Computed values

[PBEsol] (1 1 0)-oriented GaMn₂W surface (space group Fm3̄m, cubic), 4.1 Å thick: E_surf = 2.5 J/m²
[PBEsol] (101̄0)-oriented Al₃Pd₂Sc₃Si surface (space group P6̄2m, hexagonal), 12.2 Å thick: E_surf = 1.7 J/m²
[LDA] (0 1 0)-oriented NO₃Sc₃ surface (space group P2₁/m, monoclinic), 4.7 Å thick (remark: doubtful: it includes the strain energy of another functional's geometry): E_surf = 2.1 J/m²
[PET-MAD-S 1.6 (machine-learned potential)] (101̄0)-oriented magnesium silicide surface (space group P6̄2m, hexagonal), 12.2 Å thick: E_surf = 0.9 J/m²
[r2SCAN] (1 0 0)-oriented BiCa₂Pd₂ surface (space group C2/c, monoclinic), 19.4 Å thick: E_surf = 0.8 J/m²
[r2SCAN+SOC] (1 1 0)-oriented PtTa₅ surface (space group C2/m, monoclinic), 9.5 Å thick (remark: doubtful: it includes the strain energy of another functional's geometry): E_surf = 3.0 J/m²
[HISS+SOC] (112̄0)-oriented ordered Mg₀.₄Zn₀.₆Se₀.₄Te₀.₆ surface (space group R3m, rhombohedral), 8.5 Å thick (remark: doubtful: it includes the strain energy of another functional's geometry): E_surf = 0.3 J/m²
[r2SCAN] (112̄0)-oriented BiSe₂Ti surface (space group P6̄m2, hexagonal), 7.0 Å thick: E_surf = 0.6 J/m²
[N12] (0 1 0)-oriented Sn₂SrTe₃ surface (space group C2/m, monoclinic), 13.7 Å thick: E_surf = 0.3 J/m²
[r2SCAN+rVV10] (0 1 0)-oriented As₂NNi₂Sr₂ surface (space group C2/m, monoclinic), 9.9 Å thick: E_surf = 1.2 J/m²
[vdW-DF-cx] (1 0 0)-oriented Ga₂IrLaRu surface (space group I4̄m2, tetragonal), 6.5 Å thick (remark: doubtful: it includes the strain energy of another functional's geometry): E_surf = 2.0 J/m²
[r2SCAN+D3(BJ)-ATM] Li2CaGe (space group Fm-3m), (110) surface, 13.9 Å film: E_surf = 1.0 J/m²